crystal  case  method  remark  initial-state O 1s core-level binding energy shift relative to the O average in the defect-free film [eV]  O 1s binding energy shift in the initial-state approximation, relative to the same atom without the defect [eV]
low-density a-InGaZnO4 (ρ = 5.53 g/cm³)  O atom (bonded to 1 In and 2 Ga; 2.21 Å from the defect) at interstitial H (charge +1; as a hydroxyl; nearest metals Ga at 2.3 Å, Zn at 2.6 Å, Zn at 2.7 Å, Ga at 2.9 Å and In at 3.1 Å)  r2SCAN meta-GGA  not checked against measurements; a learned potential made the glass; without the cell's charged background, about 0.2 eV higher per unit of positive charge; with the core hole its sign may differ  0.41  0.20